{"compound": "zinc-blende gallium arsenide", "space_group": "F-43m, cubic", "system": "Sr_Ga, q = -1, Sr displaced from the lattice site after relaxation", "method": "r²SCAN", "off-center displacement of Sr [Å]": 0.64}